First-principles data

When the neutral Si vacancy (site 1 of 4) in GeSi2N4 in Pm, no. 6 (28-atom cell, from the pure elements) is calculated with PET-OMat-S (machine-learned potential), the formation energy is 11.1 eV.
We ran PET-OMat-S (machine-learned potential) on a neutral Al vacancy (site 1 of 3) in Ga4Al3As7 in Cm (28-atom cell, from the pure elements) and found that its formation energy is 3.5 eV.